Calculations on Sn substituting for As (next to 4 Al) in GaAl3PAs3 (Amm2) (1 in 18) with HSE (remark: doubtful: it includes the strain energy of another functional's geometry) yield an energy of substitution of 3.22 eV.

Calculations on cadmium on the indium site (site 2 of 4) in In7AsSb6 (I-4m2) (1 in 14) with r²SCAN yield a theoretical energy gap between occupied and unoccupied states of 0.000 eV.

With SG4, we obtain for tin on the antimony site in magnesium platinum antimonide Mg2Pt5Sb (Pbam) (1 in 4) a density of electronic states g(E) within roughly 0.4 eV on either side of the Fermi level of 0.327 states/eV per atom.

Calculations on the tantalum antimonide Ta5Sb4 (I4/m) with HSE yield a density of electronic states g(E) within roughly 0.4 eV on either side of the Fermi level of 0.315 states/eV per atom.

Calculations on Mg substituting for Ag in CsAgTeS3 (P21/c) (1 in 4) with HSE yield a theoretical energy gap between occupied and unoccupied states of 0.000 eV and a maximum local spin moment of 0.075 μ_B.

Calculations on the (100) surface of silver tin antimonide AgSn5Sb4 (I4/mmm) (9.0 Å film) with HSE (remark: doubtful: it includes the strain energy of another functional's geometry) yield a surface energy of 0.34 J/m².

With WC, we obtain for silver on the calcium site in kutnahorite (MnCaC2O6) (1 in 4) (remark: doubtful: it includes the strain energy of another functional's geometry) an energy of substitution of 6.88 eV.

Calculations on the intermetallic Mg2PtSn (0001) surface (P6_3/mmc) (16.9 Å film) with mTASK yield a theoretical band gap Eg of 0.00 eV.